Within GGA-PBE, a 2D sheet of Sb2SeTe2 is found to have a hole effective mass mh* harmonically averaged over directions of 0.625 m₀.